Computed values

Within PBE+D3, an atomically thin sheet of GaTlSeTe (P3̄m1) (3 layers) (remark: doubtful) is found to have an electron work function of 4.70 eV.
Within DFT (LDA), the (100) surface of SnSrP (P4/nmm) (10.8 Å film) (remark: doubtful: it includes the strain energy of another functional's geometry) is found to have a surface energy of 0.88 J/m^2.
The (100) surface of Cr₃B₄ (Immm) (4.4 Å film) was studied in MACE-MPA-0 (machine-learned potential), where its surface energy equals 3.50 J/m^2.
The (100) surface of MgCd4Te5 (Imm2) (9.3 Å film) was studied in DFT-PBE, where its mean nearest-neighbor separation equals 2.805 Å, its geometric slab thickness excluding atomic radii equals 7.536 Å and its smallest interatomic separation equals 2.768 Å.
Neutral V_Cu in Cu₂Sc₂Sr₃O₅S₂ (I4/mmm) (28-atom cell) was studied in RPBE (remark: doubtful: the moment doesn't fit the electron count, so bands are partly filled on this k-mesh), where its net spin magnetisation per cell equals 0.705 Bohr magnetons and its highest spin magnetic moment among all atomic sites equals 0.107 Bohr magnetons.
Within DFT-PBE, the (010) surface of GeSi₂N₄ (P2₁/m) (6.0 Å film) is found to have a calculated E_gap of 1.53 eV.
Within DFT-PBEsol, the (100) surface of Pb₇La₃ (Cmmm) (4.8 Å film) (remark: doubtful) is found to have an electronic density of states near the Fermi level (within about 0.2 eV) of 0.952 states/eV per atom.
Within SevenNet-l3i5 (machine-learned potential), Sb_Ge (site 1 of 3) in Ge₃Si₇ (Cm) (1 in 9) is found to have a substitution energy of 0.83 eV.